Task: estimate the PET-OMat-S (machine-learned potential) result for a (11-20)-oriented HfZr2SiC4 surface [P3m1] (3.4 Å film).
Answer: surface energy 1.10 J/m2

Q: What does r2SCAN meta-GGA give for a (11-20)-oriented Ti4AuC2As surface [P-6m2] (7.7 Å film)?
A: The surface energy is 2.01 J/m2.

Q: What does N12 give for a (1 1 0)-oriented VWPd4 surface [P4/mmm] (7.7 Å film) (remark: doubtful: it includes the strain energy of another functional's geometry)?
A: The surface energy is 2.16 J/m2.

Q: What does PET-OMat-S (machine-learned potential) give for a (1 0 0)-oriented Ba2HfS2Se2 surface [I4/mmm] (9.8 Å film)?
A: The surface energy is 0.43 J/m2.

Q: What does PBEsol+U give for a (1 0 0)-oriented dicalcium cuprate surface [Immm] (9.7 Å film) (remark: doubtful: it includes the strain energy of another functional's geometry)?
A: The surface energy is 1.47 J/m2.

Task: estimate the HSE06 hybrid DFT result for a (1 0 0)-oriented Ru2Rh3Pt4 surface [C2/m] (10.9 Å film) (remark: doubtful: it includes the strain energy of another functional's geometry).
Answer: surface energy 2.98 J/m2

Q: What does r²SCAN+SOC give for the (001) surface of InAl8 [I4/mmm] (8.0 Å film)?
A: The surface energy is 0.90 J/m2.

Task: estimate the PET-OMAD-S (machine-learned potential) result for a (1 1 0)-oriented YAuAgIn surface [F-43m] (7.3 Å film).
Answer: surface energy 1.03 J/m2

Task: estimate the TM result for a (0001)-oriented Pt3Ag2 surface [R-3m] (11.7 Å film) (remark: doubtful: it includes the strain energy of another functional's geometry).
Answer: surface energy 1.65 J/m2

Task: estimate the SevenNet-l3i5 (machine-learned potential) result for the (100) surface of LaAuO3 [P21/m] (15.3 Å film).
Answer: surface energy 0.47 J/m2

Task: estimate the HSE06 hybrid DFT result for a (1 0 1)-oriented Zr4GeSi surface [P4/mcc] (4.1 Å film) (remark: doubtful: it includes the strain energy of another functional's geometry).
Answer: surface energy 2.05 J/m2

Task: estimate the PET-OMat-S (machine-learned potential) result for a (11-20)-oriented CaCu2Si surface [R-3m] (8.1 Å film).
Answer: surface energy 1.13 J/m2

Q: What does PET-OMAD-S (machine-learned potential) give for a (1 0 0)-oriented Ga3N2P surface [Imm2] (8.5 Å film)?
A: The surface energy is 1.07 J/m2.

Task: estimate the optB88-vdW result for a (1 0 0)-oriented Zn2VO4 surface [C2/m] (15.2 Å film) (remark: doubtful: it includes the strain energy of another functional's geometry).
Answer: surface energy 0.82 J/m2

Task: estimate the vdW-DF2 result for the (010) surface of ScZnSn [Pnma] (8.6 Å film) (remark: doubtful: it includes the strain energy of another functional's geometry).
Answer: surface energy 0.46 J/m2

Q: What does r2SCAN meta-GGA give for a (1 1 0)-oriented MgGa2 surface [I4/mmm] (4.3 Å film)?
A: The surface energy is 0.60 J/m2.

Task: estimate the HSE06 hybrid DFT result for the (110) surface of Cu2SiO3 [Cmc21] (4.7 Å film).
Answer: surface energy 0.47 J/m2

Q: What does r²SCAN+SOC give for a (0 0 1)-oriented PtCuAl4 surface [C2/m] (21.1 Å film) (remark: doubtful: it includes the strain energy of another functional's geometry)?
A: The surface energy is 1.92 J/m2.

Task: estimate the SevenNet-l3i5 (machine-learned potential) result for a (0 0 1)-oriented HfTiN surface [C2/m] (9.7 Å film).
Answer: surface energy 1.13 J/m2

Q: What does HISS give for a (0 0 1)-oriented BaCdS2 surface [Pnma] (13.8 Å film) (remark: doubtful: it includes the strain energy of another functional's geometry)?
A: The surface energy is 0.51 J/m2.

Task: estimate the EAM (force field) result for a (10-11)-oriented 9R copper surface (10.8 Å film).
Answer: surface energy 1.30 J/m2
Measurements on Cu (Fm-3m) find a mean surface energy of 1.65 J/m² (solid-vapor).

Task: estimate the DFT (PBEsol) result for a (1 0 0)-oriented CaAg2GeS4 surface [I222] (13.5 Å film).
Answer: surface energy 0.21 J/m2

Task: estimate the DFT-LDA result for a (10-10)-oriented rhenium(VI) oxide surface [P6/mmm] (12.3 Å film) (remark: doubtful: it includes the strain energy of another functional's geometry).
Answer: surface energy 1.33 J/m2

Task: estimate the DFT (PBEsol) result for a (1 1 0)-oriented Cs2TcBr6 surface [Fm-3m] (11.1 Å film).
Answer: surface energy 0.11 J/m2

Task: estimate the HSE06 hybrid DFT result for a (11-20)-oriented PtNi3 surface [R-3m] (3.9 Å film) (remark: doubtful: it includes the strain energy of another functional's geometry).
Answer: surface energy 1.76 J/m2

Q: What does vdW-DF-cx+SOC give for a (1 0 0)-oriented CaCo2Sn2 surface [I4/mmm] (8.3 Å film) (remark: doubtful: it includes the strain energy of another functional's geometry)?
A: The surface energy is 1.23 J/m2.

Q: What does optPBE-vdW give for a (1 1 0)-oriented FePd2Cu surface [P4/mmm] (3.8 Å film) (remark: doubtful: it includes the strain energy of another functional's geometry)?
A: The surface energy is 1.69 J/m2.

Task: estimate the r2SCAN meta-GGA result for a (0 0 1)-oriented Pd8AuIn2 surface [Immm] (6.0 Å film).
Answer: surface energy 1.53 J/m2

Q: What does DFT-LDA give for a (11-20)-oriented TiPtGa surface [P6_3/mmc] (6.5 Å film) (remark: doubtful: it includes the strain energy of another functional's geometry)?
A: The surface energy is 2.20 J/m2.

Task: estimate the BEEF-vdW result for a (1 0 1)-oriented Ti6CSb2 surface [Fm-3m] (19.1 Å film) (remark: doubtful: it includes the strain energy of another functional's geometry).
Answer: surface energy 1.41 J/m2

Q: What does HSE06 hybrid DFT give for a (0 1 0)-oriented RhPd5 surface [Cmmm] (11.6 Å film) (remark: doubtful: it includes the strain energy of another functional's geometry)?
A: The surface energy is 1.43 J/m2.

Q: What does HSE06 hybrid DFT give for a (1 0 0)-oriented Pd3Sn surface [I4/mmm] (4.1 Å film) (remark: doubtful: it includes the strain energy of another functional's geometry)?
A: The surface energy is 1.32 J/m2.